Simulation summary

B2 IrSc [Pm-3m, #221]
functional: GGA-PBEsol
C12: 177.0 GPa
C44: 89.44 GPa

VFe2Cd [Fm-3m]
functional: GGA-PBEsol
remark: doubtful
C12: 146.5 GPa
C44: 74.59 GPa
highest spin moment of any atom: 0.995 μ_B
Poisson's ratio from the Hill-averaged bulk and shear moduli: 0.358
longitudinal wave speed cL in a polycrystal: 5.152 km/s
speed of sound (shear waves, polycrystal): 2.421 km/s

ScMg3B8 [P6/mmm, #191]
functional: GGA-PBEsol
remark: doubtful
C12: 45.84 GPa